Calculated properties

Within r2SCAN, a-Fe-B-Ti (19 at.% B and 9 at.% Ti, balance Fe) (remark: a learned potential made the glass) is found to have a phonon heat capacity Cv(100 K) in the harmonic approximation of 0.240 J/(g K), a phonon heat capacity Cv(150 K) in the harmonic approximation of 0.340 J/(g K), a phonon heat capacity Cv(200 K) in the harmonic approximation of 0.400 J/(g K), a phonon heat capacity Cv(250 K) in the harmonic approximation of 0.437 J/(g K), a phonon heat capacity Cv(300 K) in the harmonic approximation of 0.461 J/(g K) and a phonon heat capacity Cv(400 K) in the harmonic approximation of 0.489 J/(g K).